Computed values

Compound; Space group; System; Theory; Remark; Result
K4PbF6; R-3c; neutral Cu interstitial, 44-atom cell; r2SCAN meta-GGA; -; "total magnetization of the cell 1 μ_B; largest on-site spin moment 0.298 μ_B"
zinc metavanadate; C2; point defect Te_V, substituted fraction x = 1/8; DFT (PBEsol); -; "total magnetization of the cell 1 μ_B; largest on-site spin moment 0.134 μ_B"
Ca3MnN3; Cmcm; O substituting for N (5-fold site), 1 in 12; r2SCAN meta-GGA; -; "total magnetization of the cell 1 μ_B; largest on-site spin moment 2.415 μ_B"
defect wurtzite HC2N3; -; neutral point defect V_H, 48 atoms/cell; mBEEF; -; "total magnetization of the cell 1 μ_B; largest on-site spin moment 0.573 μ_B"
Cs4HgP2; R-3m; neutral point defect Hg_P, 28 atoms/cell; DFT (PBEsol); -; "total magnetization of the cell 1 μ_B; largest on-site spin moment 0.072 μ_B"
KNiAu3C6N6; P312; neutral point defect V_C, 34 atoms/cell; DFT (PBEsol); -; "total magnetization of the cell 6 μ_B; largest on-site spin moment 1.628 μ_B"
WSTe; -; neutral point defect W_Te in a sheet, 48 atoms/cell; r2SCAN meta-GGA; -; "total magnetization of the cell 2 μ_B; largest on-site spin moment 1.147 μ_B"
Ca2Al2Se5; P-3m1; neutral Se vacancy (6-fold site), 36-atom cell; GAM; doubtful; "total magnetization of the cell 0.222 μ_B; largest on-site spin moment 0.006 μ_B"
cesium octahydrotriborate; Cmcm; neutral point defect V_H (site 1 of 3), 72 atoms/cell; r2SCAN meta-GGA; -; "total magnetization of the cell 1 μ_B; largest on-site spin moment 0.063 μ_B"
InGaSSe; -; point defect Mg_Ga in a sheet, substituted fraction x = 1/9; SOGGA; -; "total magnetization of the cell 1 μ_B; largest on-site spin moment 0.188 μ_B"
Ruddlesden–Popper Sr3Ti2O7; I4/mmm; point defect Mo_Sr (12-fold site), dopant: Mo, 8.33%; DFT (PBEsol); doubtful: the moment doesn't fit the electron count, so bands are partly filled on this k-mesh; "total magnetization of the cell 3.564 μ_B; largest on-site spin moment 2.187 μ_B"
germanium dioxide; Ama2; point defect Bi_Ge, substituted fraction x = 1/12; r2SCAN+rVV10; -; "total magnetization of the cell 1 μ_B; largest on-site spin moment 0.281 μ_B"
CrSb3S8; R-3m; neutral point defect F_i, 24 atoms/cell; DFT-LDA; doubtful: the run may have ended in a false, metastable or unconverged electronic or spin state; "total magnetization of the cell 0.000 μ_B; largest on-site spin moment 0.000 μ_B"
ScBi3S6; R-3; point defect P_S (site 2 of 2), substituted fraction x = 1/24; r2SCAN meta-GGA; -; "total magnetization of the cell 1 μ_B; largest on-site spin moment 0.427 μ_B"
anatase titanium dioxide; -; point defect P_O, substituted fraction x = 1/20; r2SCAN meta-GGA; -; "total magnetization of the cell 1 μ_B; largest on-site spin moment 0.445 μ_B"
LiCoSO4F; P-1; neutral point defect V_F, 32 atoms/cell; r2SCAN meta-GGA; -; "total magnetization of the cell 11 μ_B; largest on-site spin moment 2.603 μ_B"
Pb4Sn2S3Te3; P3m1; point defect Li_Sn (next to 3 S and 3 Te), substituted fraction x = 1/6; HSE06 hybrid DFT; doubtful; "total magnetization of the cell 0.500 μ_B; largest on-site spin moment 0.030 μ_B"
sillimanite (Al2SiO5); Pnma; point defect Fe_Si, substituted fraction x = 1/4; r2SCAN meta-GGA; -; "total magnetization of the cell 4 μ_B; largest on-site spin moment 2.971 μ_B"
RbNiInCl6; P312; neutral point defect In_i, 27 atoms/cell; r2SCAN+rVV10; -; "total magnetization of the cell 5 μ_B; largest on-site spin moment 1.436 μ_B"
La2FeAlO6; I4/m; point defect Cd_Fe, substituted fraction x = 1/4; PBEsol+SOC; not the ground state; "total magnetization of the cell 11.96 μ_B; largest on-site spin moment 3.923 μ_B; maximum magnitude of the site-projected orbital moment 0.022 μ_B"
strontium metasilicate; P-1; point defect Cr_Si (site 3 of 3), substituted fraction x = 1/6; r2SCAN meta-GGA; -; "total magnetization of the cell 2 μ_B; largest on-site spin moment 1.554 μ_B"
TlNbOF4; C2; Zr substituting for Nb, 1 in 4; DFT (PBEsol); doubtful; "total magnetization of the cell 0.168 μ_B; largest on-site spin moment 0.076 μ_B"
Cu3P2O8; R3; point defect Sb_P (site 2 of 2), substituted fraction x = 1/4; r2SCAN meta-GGA; not the ground state; "total magnetization of the cell 6 μ_B; largest on-site spin moment 0.698 μ_B"
Hf3ZrS5Se3; P3m1; V substituting for Hf (site 2 of 3), 1 in 9; r2SCAN+D3(BJ); doubtful: the moment doesn't fit the electron count, so bands are partly filled on this k-mesh; "total magnetization of the cell 1.224 μ_B; largest on-site spin moment 1.362 μ_B"